Formula  Space group  System  Functional  Result
Nb2TaHfC4  #99  -  r²SCAN+SOC  N(E) within ~0.4 eV of E_F 0.300 states/eV per atom
AlB2  #191  -  PBEsol  V/N 8.5 A^3/atom
Ni2RbCsCl6  #187  neutral missing Cl atom (site 1 of 2), supercell size: 30 atoms  PBEsol  total magnetization of the cell 11 μB; maximum atom-resolved spin moment 1.430 μB
ordered Nb0.25Ta0.75O2  #10  -  PBEsol  N(E) within ~0.4 eV of E_F 0.425 states/eV per atom